Calculated properties

| Compound | Space group | Case | Functional | Strain normal to the (10-10) plane [%] |
|---|---|---|---|---|
| WRu4NiAl2 | R-3m | +1.2% biaxial strain in the (10-10) plane | r²SCAN | -0.893 |
| Ga7P5Sb2 | R3m | -1.5% biaxial strain in the (10-10) plane | GGA-PBEsol | 1.092 |